formula & symmetry & functional & result \\
\hline
CuPdNi$_{2}$Mn$_{2}$ & I4/mmm & r2SCAN & ρ 8.601 g/cm³; mean nearest-neighbour distance 2.542 Å; a-axis length 4.212 Å; c 17.29 Å; mean nearest-neighbour (NN) distance of palladium for a coordination number of 14 2.719 Å; mean nearest-neighbour (NN) distance of nickel for a coordination number of 14 2.722 Å \\
PbHg$_{3}$Te$_{4}$ & Pm-3m & r2SCAN & ρ 9.123 g/cm³; mean nearest-neighbour distance 3.108 Å; a-axis length 6.216 Å; mean nearest-neighbour (NN) distance of lead for a coordination number of 6 3.108 Å; mean nearest-neighbour (NN) distance of mercury for a coordination number of 6 3.108 Å \\